Simulation summary

formula & case & functional & remark & ¹⁷O isotropic hyperfine coupling constant [MHz] & ¹⁷O anisotropic HFCC A_aniso (A∥ = A_iso + 2A_aniso) [MHz] & eQV_zz/h at the ¹⁷O nucleus [MHz] & atomic spin population (Voronoi partitioning) [electrons] \\
\hline
m-HfO2 & (S_O–Mg_Hf) defect complex, charge -1, spin 1/2, on the O site with 3 Hf at a mean 2.08 Å, about C1 symmetry, nucleus: O with 4 Hf at 2.14 to 2.23 Å, 2.9 Å from the atom with the most spin & PBEsol on HSE06 geometries & this charge is never the stable one & -7.94 & -5.60 & -0.57 & 0.039 \\